First-principles data

Crystal & Symmetry & Case & Functional & Remark & Result \\
\hline
Sn₂SeTe & - & atomically thin sheet, in-plane strain: +3%, biaxial & HSE06@PBE & - & ionization potential 4.75 eV \\
HfVTi₂O₈ & Cmmm & under uniaxial strain of +1.6% in the [100] direction, other dimensions fixed & GGA-PBEsol & - & mean distance to the nearest neighbour 1.946 Å; shortest distance from O to its first shell of neighbours 1.913 Å; longest distance from O to its first shell of neighbours 2.072 Å \\
SrCaSn₂O₆ & Fm-3m & - & GGA-PBEsol & - & energy of formation -2.25 eV per atom \\
Fe2Ge3Si & Fmm2 & - & PET-OMat-S (machine-learned potential) & - & bulk modulus 128 GPa \\
TaWS2Se2 & P3m1 & - & LDA (VWN) & - & density of states within about 0.2 eV of the Fermi level 0.436 states/eV per atom \\
Cs₃BrI₂ & C2/m & P = 3 GPa & GGA-PBEsol & - & mean electron mass 0.45 electron masses \\
orthorhombic SiSe₂ & - & ε_biax = -1.5% in the (100) plane & HSE06@PBE & - & theoretical smallest direct gap 2.763 eV \\
InVTe₄ & P-6m2 & - & PBE+D3(BJ) & - & volume 26.7 Å³ per atom \\
B₂AlAs₃ & P3m1 & - & GGA-PBEsol & - & energy of formation 0.03 eV per atom \\
YMn2GeC & Cmcm & spins alternating (100) planes & GGA-PBEsol & - & volume 13.7 Å³ per atom \\
Pb₂ZrNbO₆ & R3m & - & r²SCAN & - & density 8.200 g/cm³; mean distance to the nearest neighbour 2.136 Å; lattice constant a 5.813 Å; lattice constant c 14.42 Å; shortest distance from Pb to another atom 2.565 Å \\
HfZrS4 & P-3m1 & -0.8% biaxial strain in the (0001) plane & PBE+D3(BJ) & - & lattice constant a 3.588 Å; lattice constant c 11.50 Å; density 5.155 g/cm³; mean distance to the nearest neighbour 2.542 Å; shortest distance from Hf to its first shell of neighbours 2.538 Å; longest distance from Hf to its first shell of neighbours 2.538 Å \\
GeS & - & atomically thin sheet, in-plane strain: +1%, biaxial & GGA-PBE & doubtful: it relaxed to a cell whose proportions differ from the given one's by over 8% & electron affinity 3.31 eV \\
Ti₃Pd₃GeSi₂ & P-62m & - & GGA-PBE & - & density 7.114 g/cm³; mean distance to the nearest neighbour 2.532 Å; lattice constant a 6.496 Å; lattice constant c 3.780 Å; mean distance from the Pd site to its 12 nearest neighbours 2.803 Å \\
CoCdSi2As2 & R3m & - & GGA-PBEsol & - & energy of formation 0.07 eV per atom \\
Hf₄S₆TeSe & Pm & - & PBE+D3(BJ) & - & mean distance from the Hf site to its 6 nearest neighbours 2.600 Å \\
CaCu₂O₄ & I4₁/a & ε_biax = -3% in the (001) plane & GGA-PBEsol & - & mean electron mass 2.48 electron masses \\
Ta₂Cl & C2/m & - & GGA-PBEsol & - & volume 17.2 Å³ per atom \\
Cs2FBr & P4/mbm & - & vdW-DF-C09 & without LO-TO splitting & top optical phonon 228 cm⁻¹ \\
Al₃PAs₂ & Cc & - & GGA-PBEsol & - & hole mass (harmonic mean over directions) 0.272 m_e; energy relative to the Imm2 order -0.443 meV/atom \\
In3N2As & P3m1 & - & GGA-PBE & - & resistivity times mean free path, ρλ (along c) 88.42 10⁻¹⁶ Ω m² \\
Ti₆C₅ & C2/m & - & r²SCAN & - & density 4.705 g/cm³; mean distance to the nearest neighbour 2.086 Å; lattice constant a 5.323 Å; lattice constant b 9.191 Å; lattice constant c 5.318 Å; β of the conventional cell 109.6 ° \\
tetragonal Sr₂MgWO₆ & - & -3.6% biaxial (001) strain at constant perpendicular cell length & LDA & doubtful & mean electron mass 1.16 electron masses \\
KBiZr₂O₆ & Fm-3m & - & GGA-PBE & - & energy of formation -2.42 eV per atom \\